Calculated properties

Crystal, Symmetry, Case, Functional, Remark, Result, lab value
tetragonal W2RuNi, I4/mmm, "(100) surface, film 5.7 angstroms in thickness", r²SCAN+rVV10, -, work function 4.56 eV, -
triclinic Ga7HgP4As4, P1, dopants far apart, GFN1-xTB (tight binding), "doubtful: the cell, or its vacuum, may be too small for this result", interaction energy of the pair (negative for attraction) -0.585 eV, -
Sr2Pd3P3, Immm, "Y substituting for Sr (next to 6 P and 8 Pd), 1 in 8", vdW-DF-cx, -, density of states within about 0.4 eV of the Fermi level 0.332 states/eV per atom, -
La5InAl4, P4/mmm, -, r²SCAN, -, density of states within about 0.4 eV of the Fermi level 0.463 states/eV per atom, -
tetragonal Ta2Co, I4/mcm, "Nb_Ta, 1-in-16 replacement", PBEsol+DMFT, -, largest lasting moment of a d shell in the paramagnet 0.097 μB; largest instantaneous moment of a d shell 1.735 μB, -
La5Ir2, C2/c, "(001) surface, 10.9 Å film", MS1, -, work function 2.83 eV, -
CaNi2Zn3, P6/mmm, "Fe substituting for Ni, 1 in 12", r²SCAN, -, spin polarisation near the Fermi level -2.84 %; net spin moment of the cell 1.704 μB; largest spin moment on one atom 2.611 μB, -
orthorhombic chromium monoboride, -, "(100) surface, film 8.7 angstroms in thickness", LDA, -, work function 4.65 eV, CrB (Cmcm): work function = 3.02 eV (extrapolated to 0 K from linear high-temperature dependence)
rhombohedral Sr5Mg, R32, "(10-10) surface, film 8.1 angstroms in thickness", PBEsol, -, work function 2.63 eV, -
rhombohedral lead metastannate (PbSnO3), R-3, "(11-20) surface, film 5.5 angstroms in thickness", r²SCAN+rVV10, -, surface energy 0.93 J/m2, -
rhombohedral Ti6NbMoC4, R3m, "Pb_Ti (site 1 of 2), 1-in-12 replacement", SCAN+rVV10, -, density of states within about 0.4 eV of the Fermi level 0.644 states/eV per atom, -
monoclinic BaSn2O3, C2, "neutral Sn_i, 36-atom supercell", HSE06, doubtful, theoretical widest gap near the Fermi level 0.781 eV, -
orthorhombic Cs4AuBr3, Cmmm, "neutral Cs_i, relative to the pure elements, supercell of 32 atoms", r²SCAN, -, formation energy 1.35 eV, -
Cs2CoS2F, P-3m1, -, r²SCAN, -, lattice constant a 3.675 Å; lattice constant c 11.34 Å, -
monoclinic Rb3LiAg2BiSb, Pm, -, PBEsol, -, volume 34.4 Å³/atom, -
HfMnPd6, P4/mmm, "neutral Pd-on-Mn antisite, 32-atom cell", r²SCAN, -, density of states within about 0.4 eV of the Fermi level 0.727 states/eV per atom; spin polarisation near the Fermi level -2.48 %; net spin moment of the cell 13.62 μB; largest spin moment on one atom 4.354 μB, -
InGa2P3, C2/m, "(100) surface, 6.0 Å film", PET-OMat-S (machine-learned potential), -, surface energy 0.62 J/m2, -
rhombohedral SrGa2B2O7, R32, "Ge_B, 1-in-8 replacement", HSE06, -, substitution energy 3.99 eV, -
trigonal Bi2Sb4SeTe8, P3m1, "neutral V_Bi (site 1 of 2), relative to the pure elements, supercell of 45 atoms", rVV10, -, formation energy 2.20 eV, -
trigonal CsCu3S2, P-3m1, "Se_S, 1-in-12 replacement", r²SCAN+D3(BJ), -, substitution energy 0.46 eV, -
trigonal Ca6CuPtAu, P312, -, PBEsol, doubtful, energy of mixing from Ca6Pt2Au and Ca6Cu2Au in the P-31m structure -4.902 meV/atom, -
tetragonal La5Ag4Al, P4/mmm, "(110) surface, film 10.6 angstroms in thickness", HSE06, -, density of states within about 0.2 eV of the Fermi level 0.762 states/eV per atom, -
trigonal UCu2P2, P-3m1, "(11-20) surface, film 3.8 angstroms in thickness", r²SCAN, -, net magnetic moment 0.44 μB/atom, -
rock-salt CaO, Fm-3m, "Re substituting for Ca, 1 in 16", PBEsol, -, net spin moment of the cell 1 μB, -